SevenNet-0 (machine-learned potential) gives the InScZnO4(11-20) surface (space group R3m) (5.1 Å thick) a surface energy of 1.02 J/m2.

HSE06@PBE gives the ZrGeO4(010) surface (space group Cmmm) (6.8 Å thick) a computed smallest direct gap of 3.568 eV.

DFT (PBE) gives a film, in (100) orientation, of Ta3B2 (≈9 Å thick, Ta → Nb substitution at the outermost Ta sites) a work function of 3.94 eV.

DFT (PBE) gives the anticotunnite Na2S(010) surface (4.3 Å thick) an ionization energy of 3.19 eV.

r2SCAN+D3(BJ) predicts that WSeS (space group C2/m) has a lattice constant a of 26.20 Å, a lattice constant b of 3.231 Å, a lattice constant c of 5.585 Å, a density of 8.445 g/cm³, a mean distance to the nearest neighbour of 2.443 Å and a β of the conventional cell of 101.2 °.

DFT (PBEsol) gives a film, in (001) orientation, of AlTaO4 (film thickness ~10 Å) an ionization energy of 6.82 eV.

DFT (PBE) predicts that the tetragonal WSi2(001) surface (space group I4/mmm) (15.6 Å thick) has a density of states within about 0.2 eV of the Fermi level of 0.350 states/eV per atom.

DFT (PBEsol) gives rhombohedral GeTe a lattice constant a of 4.156 Å, a lattice constant c of 10.44 Å, a density of 6.385 g/cm³, a mean distance to the nearest neighbour of 2.827 Å and a shortest distance between two atoms of 2.827 Å. In experiments on it, a = 4.17, c = 10.66 Å (rhombohedral) and the density is 6.14 g/cm³.

DFT (PBEsol) predicts that Th2S3-type Ti2O3 (space group Pnma) (remark: doubtful: the gap is so narrow that the bands may be crossed or inverted) has a computed smallest direct gap of 0.173 eV.

rSCAN gives the (110) surface of Ta (space group Im-3m) (11.7 Å film) (remark: doubtful: it includes the strain energy of another functional's geometry) a surface energy of 2.48 J/m2. Measurements on Ta (Im-3m) find a mean surface energy of 2.5 J/m² (solid at melting point).

MACE-MPA-0 (machine-learned potential) predicts that the FeCoNi(001) surface (space group P2/m) (12.2 Å thick) has a surface energy of 2.30 J/m2.

DFT (PBEsol) predicts that the PdNiSi2(010) surface (space group Pmc21) (17.8 Å thick) has a density of states within about 0.2 eV of the Fermi level of 0.417 states/eV per atom.

DFT (PBE) gives WMo2S6 (space group Cm) (remark: doubtful) a mean electron effective mass of 0.62 m_e.

SevenNet-0 (machine-learned potential) predicts that ordered Sc0.4In0.2Ga0.4N (space group Imm2) has a volume of 11.2 Å³/atom.

DFT (r2SCAN) predicts that the orthorhombic OsB2(100) surface (space group Pmmn) (7.2 Å thick) has a work function of 5.10 eV.

DFT (PBEsol) gives the CaMg2Sb2(0001) surface (space group P-3m1) (22.4 Å thick) a surface energy of 0.59 J/m2.

DFT (PBEsol) gives the (110) surface of B2 PdAl (space group Pm-3m) (12.9 Å film) a mean distance to the nearest neighbour of 2.590 Å, a distance between the film's outermost nuclei of 10.84 Å and a shortest distance between two atoms of 2.526 Å.

r2SCAN+D3(BJ) predicts that beta-MoTe2 has a density of states within about 0.4 eV of the Fermi level of 0.304 states/eV per atom.

DFT (PBEsol) gives Ca2Mg2CdO5 (space group Immm) a mean distance from Ca to its 6 nearest neighbours of 2.317 Å.

PBE+D3(BJ) gives Ga at the W position in WS2 (space group P63/mmc) (12.5% Ga substitution) a lattice constant a of 3.199 Å, a lattice constant c of 11.99 Å, a mean distance from the doped site to its 6 nearest neighbours of 2.438 Å and a change in volume per atom of 1.695 %.

DFT (PBE) predicts that a neutral Fe vacancy in CoFe (space group R-3m) (32-atom cell) has a density of states within about 0.4 eV of the Fermi level of 1.148 states/eV per atom, a spin polarisation near the Fermi level of -50.67 % and a largest spin moment on one atom of 2.605 μB.

DFT (PBEsol) predicts that a neutral W monovacancy in hexagonal WN (space group P-6m2) (calculated in a cell of 36 atoms) has a density of states within about 0.4 eV of the Fermi level of 0.421 states/eV per atom.

DFT (PBEsol) predicts that the NaZnSb(100) surface (space group P4/nmm) (8.8 Å thick) has a surface energy of 0.41 J/m2.

DFT (r2SCAN) gives As at the S position in ordered W0.25Mo0.75S0.25Te1.75 (space group Pm) (1 of 4 replaced) a density of states within about 0.4 eV of the Fermi level of 0.287 states/eV per atom.